Computed values

Within DFT-PBEsol, beta-gallium sesquiselenide (uniaxial [001] strain of +1%) is found to have an effective mass of electrons of 0.12 m_e.
SrCuSF [P4/nmm, no. 129] (uniaxial [001] strain of -1.2%) was studied in DFT-r2SCAN, where its effective mass of electrons equals 0.35 m_e.
CdHgS₂ [Pna2₁, no. 33] (-1.5% isotropic strain within the (001) plane) was studied in mTASK, where its effective mass of electrons equals 0.16 m_e.
Within LAK, zinc carbodiimide (ZnCN₂) [P6₃/mmc, no. 194] (remark: doubtful) is found to have an effective mass of electrons of 0.50 m_e.
Pb₂NaCuS₂F₂ [P4̄m2, no. 115] was studied in DFT-PBEsol, where its effective mass of electrons equals 0.51 m_e.
Within revTPSS, GaAl₄AsSb₄ [Imm2, no. 44] (at 2 GPa) is found to have an effective mass of electrons of 0.13 m_e.
C10H10Cl4N2Pt [C2/m] was studied in rVV10, where its effective mass of electrons equals 2.68 m_e.
Within DFT-PBEsol, calcium pyroselenite (CaSe₂O₅) [C2/c, no. 15] (remark: doubtful) is found to have an effective mass of electrons of 1.80 m_e.
Within DFT-PBEsol, Rb2NiPbO4 [P2/m] (remark: doubtful: the gap is so narrow that the bands may be inverted) is found to have an effective mass of electrons of 0.44 m_e.
Within MS2, Cs₂KHfOF₅ [I4mm, no. 107] is found to have an effective mass of electrons of 0.49 m_e.
Li7TaO6 [R3] (+0.5% biaxial strain in the (10-10) plane) was studied in DFT-r2SCAN (remark: doubtful), where its effective mass of electrons equals 2.65 m_e.
ditantalum pentoxide (Ta₂O₅) [C2/m, no. 12] (uniaxial [001] strain of +2.4%) was studied in DFT-r2SCAN (remark: doubtful: it relaxed to a cell whose proportions differ from the given one's by over 8%), where its effective mass of electrons equals 0.76 m_e.
C16H30Si2 [P-1] (at 1 GPa) was studied in sX-LDA (remark: doubtful), where its effective mass of electrons equals 3.60 m_e.
TaNb3N4 [Cm] was studied in DFT-PBEsol, where its effective mass of electrons equals 0.46 m_e.
Ba₄SbTe₂I [I4/mmm, no. 139] was studied in DFT-HSE06, where its effective mass of electrons equals 0.35 m_e.
carbon dioxide phase III (at 6 GPa) was studied in rev-vdW-DF2, where its effective mass of electrons equals 1.22 m_e.
Within rVV10, C₄H₄N₆S₂ [C2/c, no. 15] (at 2 GPa) (remark: doubtful: two programs disagree under rVV10) is found to have an effective mass of electrons of 3.98 m_e.
Within DFT-PBEsol, Ca₂TaN₃ [C2/m, no. 12] is found to have an effective mass of electrons of 0.32 m_e.
SnGe₂SiO₈ [Cmmm, no. 65] (uniaxial [010] strain of -1.6%) was studied in DFT-r2SCAN, where its effective mass of electrons equals 0.28 m_e.
indium orthovanadate (InVO₄) [I4₁/a, no. 88] (+4.5% [100]/[001] shear strain) was studied in GLLB-SC, where its effective mass of electrons equals 1.26 m_e.
BaCaNH [P6₃mc, no. 186] (uniaxial [0001] strain of -1.2%) was studied in DFT-PBEsol, where its effective mass of electrons equals 2.44 m_e.
Within r²SCAN+D3(BJ), C₂N₂O₆S₂ [C2/c, no. 15] (at 1.5 GPa) is found to have an effective mass of electrons of 3.44 m_e.
Within TASK, Ge₂TeS₃ [C2, no. 5] ([010] axis strained by +1%, remaining dimensions unchanged) is found to have an effective mass of electrons of 1.17 m_e.
aluminium tetraoxycarbide (Al₄CO₄) [Cmc2₁, no. 36] (uniaxial [001] strain of +1.5%) was studied in r²SCAN+D4, where its effective mass of electrons equals 0.40 m_e.